r²SCAN+rVV10 run on clean (010) face of orthorhombic NiSi (Pnma, shortest axis b), surface Ni atom (bonded to 4 Si, and to C and Co of the adsorbate; level with the adsorbate-free surface's top heavy atom) beside intact adsorbed CoCp(CO)2, adsorbed at a surface density of 0.89 × 10¹⁴ per cm² (remark: the thin slab distorts; the surface is metastable, as it has a lower form; partly dissociated, with a bond stretched by over 18%; a bond of the surface opens) finished: minimum bond distance r_min(Ni–Si) = 2.24 Å, longest Ni-Si bond distance = 2.36 Å, substrate–adsorbate bond distance d(Ni–C) = 1.90 Å, substrate–adsorbate bond distance d(Ni–Co) = 2.44 Å